{"formula": "regular C-C bond with added O near the interface of SiO2 on the polar faces of 4H-SiC (model 4)", "case": "1.1 Å from the SiO2/4H-SiC(0001) Si-face interface (interface 1), on the 4H-SiC side", "xc": "r2SCAN", "remark": "one site in one model; the passivant doesn't stay bonded at the defect; the defect moves or rebonds away from this site; includes a wider rearrangement of the stack; the same calculation in HSE06 missed its lab check", "Et − Ev (+2/0), 4H-SiC [eV]": 0.51}